When CoO (cobalt oxide) (R-3m, No. 166) is calculated with r2SCAN+U, the electron density of states mass is 2.0 m_e, the effective density of conduction states at 300 K is 7.1e+19 per cm³, the distance to the next conduction band of its spin is 0.17 eV, the hole mass is 2.9 m_e, the hole density of states mass is 7.2 m_e and the effective density of valence states at 300 K is 4.9e+20 per cm³.
When HgMnGa4S8 (mercury manganese gallium sulfide) (P-4, No. 81) is calculated with r²SCAN, the electron density of states mass is 0.28 m_e, the effective density of conduction states at 300 K is 3.7e+18 per cm³, the distance to the next conduction band of its spin is 0.64 eV, the hole mass is 6.3 m_e, the hole density of states mass is 8.0 m_e and the effective density of valence states at 300 K is 5.7e+20 per cm³.
We ran r2SCAN+U on CaFeTeO6 (P-31c) and found that its electron density of states mass is 1.5 m_e, its effective density of conduction states at 300 K is 4.6e+19 per cm³, its distance to the next conduction band of its spin is 0.00 eV, its distance to the conduction bottom of the other spin is 1.26 eV, its hole mass is 4.5 m_e and its hole density of states mass is 3.0 m_e.
We ran r²SCAN on RbK2AuO2 (rubidium potassium gold oxide) (Pnnm, No. 58) and found that its electron density of states mass is 2.3 m_e, its effective density of conduction states at 300 K is 8.9e+19 per cm³, its distance to the next conduction band is 0.00 eV, its hole mass is 14 m_e, its hole density of states mass is 19 m_e and its effective density of valence states at 300 K is 2.1e+21 per cm³.
When CaGeF (R-3m) is calculated with r²SCAN, the electron density of states mass is 1.7 m_e, the effective density of conduction states at 300 K is 5.5e+19 per cm³, the distance to the next conduction band is 0.67 eV, the hole mass is 1.1 m_e, the hole density of states mass is 3.4 m_e and the effective density of valence states at 300 K is 1.5e+20 per cm³.
We ran r²SCAN on Bi2InGaO6 (bismuth indium gallium oxide) (P21/c, No. 14) and found that its electron density of states mass is 2.2 m_e, its effective density of conduction states at 300 K is 8e+19 per cm³, its distance to the next conduction band is 0.03 eV, its hole mass is 2.1 m_e, its hole density of states mass is 5.6 m_e and its effective density of valence states at 300 K is 3.3e+20 per cm³.
When Ba2GaUO6 (barium gallium uranium oxide) (Fm-3m, No. 225) is calculated with r2SCAN+U, the electron density of states mass is 6.1 m_e, the effective density of conduction states at 300 K is 3.8e+20 per cm³, the distance to the next conduction band of its spin is 0.22 eV, the hole density of states mass is 35 m_e, the effective density of valence states at 300 K is 5.2e+21 per cm³ and the distance to the next valence band of its spin is 1.00 eV.
We ran r²SCAN on Li2CePrO2Te2 (P4mm, No. 99) and found that its electron density of states mass is 9.1 m_e, its effective density of conduction states at 300 K is 6.8e+20 per cm³, its distance to the next conduction band of its spin is 0.00 eV, its hole density of states mass is 18 m_e, its effective density of valence states at 300 K is 1.9e+21 per cm³ and its distance to the next valence band of its spin is 0.01 eV.
We ran r²SCAN on K5OsO6 (C2/m) and found that its electron density of states mass is 10 m_e, its effective density of conduction states at 300 K is 8.1e+20 per cm³, its distance to the next conduction band of its spin is 0.00 eV, its hole mass is 17 m_e, its hole density of states mass is 16 m_e and its effective density of valence states at 300 K is 1.6e+21 per cm³.
We ran r2SCAN+U+rVV10 on NaTlFeCl5 (sodium thallium iron chloride) (C2/c, No. 15) and found that its electron density of states mass is 23 m_e, its effective density of conduction states at 300 K is 2.9e+21 per cm³, its distance to the next conduction band of its spin is 0.00 eV, its hole mass is 15 m_e, its hole density of states mass is 8.0 m_e and its effective density of valence states at 300 K is 5.6e+20 per cm³.
We ran r2SCAN+U on Rb2MnVF6 (Fm-3m) and found that its electron density of states mass is 0.31 m_e, its effective density of conduction states at 300 K is 4.4e+18 per cm³, its distance to the next conduction band of its spin is 2.10 eV, its distance to the conduction bottom of the other spin is 0.18 eV, its hole mass is 20 m_e and its hole density of states mass is 28 m_e.
When La2MnFeO6 (lanthanum manganese iron oxide) (P-1, No. 2) is calculated with r2SCAN+U, the electron density of states mass is 1.5 m_e, the effective density of conduction states at 300 K is 4.5e+19 per cm³, the distance to the next conduction band of its spin is 1.15 eV, the distance to the conduction bottom of the other spin is 1.05 eV, the hole mass is 5.5 m_e and the hole density of states mass is 4.6 m_e.
We ran r2SCAN+U on KZnCrF6 (P-31c) and found that its electron density of states mass is 19 m_e, its effective density of conduction states at 300 K is 2e+21 per cm³, its distance to the next conduction band of its spin is 0.00 eV, its distance to the conduction bottom of the other spin is 0.68 eV, its hole density of states mass is 24 m_e and its effective density of valence states at 300 K is 3e+21 per cm³.
When RbAuS (rubidium gold sulfide) (Cmcm, No. 63) is calculated with r2SCAN+rVV10, the electron density of states mass is 0.78 m_e, the effective density of conduction states at 300 K is 1.7e+19 per cm³, the distance to the next conduction band is 0.14 eV, the hole mass is 1.1 m_e, the hole density of states mass is 1.2 m_e and the effective density of valence states at 300 K is 3.5e+19 per cm³.
We ran r²SCAN on CsSiF5 (Imm2, No. 44) and found that its electron density of states mass is 0.60 m_e, its effective density of conduction states at 300 K is 1.2e+19 per cm³, its distance to the next conduction band is 2.42 eV, its hole density of states mass is 46 m_e, its effective density of valence states at 300 K is 7.8e+21 per cm³ and its distance to the next valence band is 0.24 eV.
We ran r2SCAN+U+rVV10 on KCdTiCl6 (potassium cadmium titanium chloride) (C2/c, No. 15) and found that its electron density of states mass is 21 m_e, its effective density of conduction states at 300 K is 2.4e+21 per cm³, its distance to the next conduction band of its spin is 0.00 eV, its hole density of states mass is 18 m_e, its effective density of valence states at 300 K is 1.9e+21 per cm³ and its distance to the next valence band of its spin is 0.00 eV.
When RaCrF4 (radium chromium fluoride) (I4/mcm, No. 140) is calculated with r2SCAN+U, the electron density of states mass is 0.63 m_e, the effective density of conduction states at 300 K is 1.3e+19 per cm³, the distance to the next conduction band of its spin is 0.48 eV, the hole mass is 37 m_e, the hole density of states mass is 26 m_e and the effective density of valence states at 300 K is 3.3e+21 per cm³.
We ran r²SCAN on Li2Si2O5 (Ccc2) and found that its electron density of states mass is 0.56 m_e, its effective density of conduction states at 300 K is 1e+19 per cm³, its distance to the next conduction band is 2.52 eV, its hole mass is 6.7 m_e, its hole density of states mass is 12 m_e and its effective density of valence states at 300 K is 1e+21 per cm³.
We ran r²SCAN on CsLiZn2H6 (C2/c) and found that its electron density of states mass is 0.66 m_e, its effective density of conduction states at 300 K is 1.3e+19 per cm³, its distance to the next conduction band is 0.33 eV, its hole mass is 1.5 m_e, its hole density of states mass is 1.8 m_e and its effective density of valence states at 300 K is 6.1e+19 per cm³.
When Bi2Se2S (R3m, No. 160) is calculated with r2SCAN+rVV10, the electron density of states mass is 0.32 m_e, the effective density of conduction states at 300 K is 4.6e+18 per cm³, the distance to the next conduction band is 0.98 eV, the hole mass is 0.68 m_e, the hole density of states mass is 0.75 m_e and the effective density of valence states at 300 K is 1.6e+19 per cm³.
When SrZnAsO (P-3m1, No. 164) is calculated with r²SCAN, the electron density of states mass is 0.31 m_e, the effective density of conduction states at 300 K is 4.3e+18 per cm³, the distance to the next conduction band is 0.04 eV, the hole mass is 0.48 m_e, the hole density of states mass is 1.9 m_e and the effective density of valence states at 300 K is 6.4e+19 per cm³.
When C4H6N6O3 (C2/c, No. 15) is calculated with r2SCAN+rVV10, the electron density of states mass is 19 m_e, the effective density of conduction states at 300 K is 2.2e+21 per cm³, the distance to the next conduction band is 0.00 eV, the hole mass is 5.8 m_e, the hole density of states mass is 11 m_e and the effective density of valence states at 300 K is 9.3e+20 per cm³.
We ran r²SCAN on Np2N2Se (P-3m1) and found that its electron density of states mass is 5.0 m_e, its effective density of conduction states at 300 K is 2.8e+20 per cm³, its distance to the next conduction band of its spin is 0.27 eV, its hole mass is 1.6 m_e, its hole density of states mass is 3.7 m_e and its effective density of valence states at 300 K is 1.8e+20 per cm³.
We ran r2SCAN+rVV10 on AgGeH2F8 (P-1) and found that its electron density of states mass is 12 m_e, its effective density of conduction states at 300 K is 1.1e+21 per cm³, its distance to the next conduction band of its spin is 4.10 eV, its hole mass is 12 m_e, its hole density of states mass is 9.5 m_e and its effective density of valence states at 300 K is 7.3e+20 per cm³.
When IrSbXeF12 (Cc) is calculated with r2SCAN+rVV10, the electron density of states mass is 28 m_e, the effective density of conduction states at 300 K is 3.7e+21 per cm³, the distance to the next conduction band of its spin is 0.07 eV, the hole mass is 19 m_e, the hole density of states mass is 14 m_e and the effective density of valence states at 300 K is 1.3e+21 per cm³.
We ran r2SCAN+U on (NH4)2NaVF6 (C2/m, No. 12) and found that its electron density of states mass is 11 m_e, its effective density of conduction states at 300 K is 9.1e+20 per cm³, its distance to the next conduction band of its spin is 1.81 eV, its distance to the conduction bottom of the other spin is 1.25 eV, its hole mass is 31 m_e and its hole density of states mass is 14 m_e.
We ran r²SCAN on Ca2VN3 (calcium vanadium nitride) (Cmce, No. 64) and found that its electron density of states mass is 1.2 m_e, its effective density of conduction states at 300 K is 3.4e+19 per cm³, its distance to the next conduction band is 0.20 eV, its hole mass is 0.72 m_e, its hole density of states mass is 1.7 m_e and its effective density of valence states at 300 K is 5.6e+19 per cm³.
We ran r²SCAN on RbCoScS3 (rubidium cobalt scandium sulfide) (P21/m, No. 11) and found that its electron density of states mass is 5.5 m_e, its effective density of conduction states at 300 K is 3.2e+20 per cm³, its distance to the next conduction band of its spin is 0.00 eV, its hole mass is 1.1 m_e, its hole density of states mass is 2.2 m_e and its effective density of valence states at 300 K is 8e+19 per cm³.
When Rb2TiBr2Cl4 (I4/mmm, No. 139) is calculated with r2SCAN+rVV10, the electron density of states mass is 6.7 m_e, the effective density of conduction states at 300 K is 4.3e+20 per cm³, the distance to the next conduction band is 0.00 eV, the hole mass is 1.6 m_e, the hole density of states mass is 4.0 m_e and the effective density of valence states at 300 K is 2e+20 per cm³.
When Cd3SeF4 (Cc, No. 9) is calculated with r²SCAN, the electron density of states mass is 0.28 m_e, the effective density of conduction states at 300 K is 3.6e+18 per cm³, the distance to the next conduction band is 2.45 eV, the hole mass is 4.8 m_e, the hole density of states mass is 7.5 m_e and the effective density of valence states at 300 K is 5.2e+20 per cm³.
When MgIrNbO6 (magnesium iridium niobium oxide) (P42nm, No. 102) is calculated with r²SCAN, the electron density of states mass is 10 m_e, the effective density of conduction states at 300 K is 8.1e+20 per cm³, the distance to the next conduction band of its spin is 0.00 eV, the hole mass is 6.1 m_e, the hole density of states mass is 9.9 m_e and the effective density of valence states at 300 K is 7.9e+20 per cm³.
When AgAsSe2 (R-3, No. 148) is calculated with r2SCAN+rVV10, the electron density of states mass is 1.2 m_e, the effective density of conduction states at 300 K is 3.1e+19 per cm³, the distance to the next conduction band is 0.36 eV, the hole mass is 1.4 m_e, the hole density of states mass is 5.0 m_e and the effective density of valence states at 300 K is 2.8e+20 per cm³.